compound	case	theory	remark	result
single Co adatom on Cu(100) with Ge in a quarter of its top layer	-	r²SCAN+rVV10	this method missed its lab check on metal adatoms; the adatom is metastable, as it's lower once it enters or rearranges the surface; the added element's arrangement is assumed	adsorption energy from the free atom (negative if bound) -3.243 eV
amorphous In-Ga oxide (In:Ga = 2:1)	In atom (with a share of the trapped electrons; neighbours O at 2.12, 2.19, 2.26, 2.45 and 2.65 Å; nearest metal Ga at 2.79 Å; 1.64 Å from the defect) at an O vacancy (charge 0; the missing O was bonded to 2 In and 1 Ga; nearest metals In at 1.6 Å, Ga at 1.7 Å, In at 2.6 Å, In at 3.3 Å and In at 3.6 Å)	r²SCAN ΔSCF	not checked against measurements; a learned potential made the glass	core-level In 3d binding-energy shift (relative to its element's mean in the defect-free film) -0.03 eV
polar orthorhombic (Pca21) ZrO2 with Sc on 6.25% of the cation sites and V on 6.25% of the cation sites	stress-free, one quasi-random Zr28Sc2V2O64 cell, uniform polarization reversal through the tetragonal structure	LDA	not checked against measurements	switching barrier 14.2 meV per formula unit; energy of the reversed state relative to the start, with the dopants left in place -0.1 meV per formula unit; spontaneous polarization (half the charge switched along c) 48.9 μC/cm²
SiHCl3 adsorbed on Si-terminated tetragonal MoSi2(112) precovered with 4.0 PF3 per nm²	1.24 nm² cell	optB88-vdW//rev-vdW-DF2	the same calculation in rev-vdW-DF2 missed its lab check on clean surfaces; an adsorbed state may be short-lived; the layer has a lower arrangement that the search missed; the search may have missed a lower arrangement of the layer	adsorption energy (negative if bound) -0.65 eV; change in adsorption energy from the clean surface (positive if weaker) -0.14 eV